First-principles data

SrLaRu$_2$Ge$_2$ in P4mm was studied in DFT (PBEsol), where its density of states within about 0.2 eV of the Fermi level equals 0.738 states/eV per atom, its shear modulus (Hill average) equals 36.48 GPa, its Young's modulus (Hill average) equals 91.18 GPa, its elastic constant C11 equals 159.8 GPa, its elastic constant C12 equals 59.16 GPa and its elastic constant C13 equals 33.86 GPa.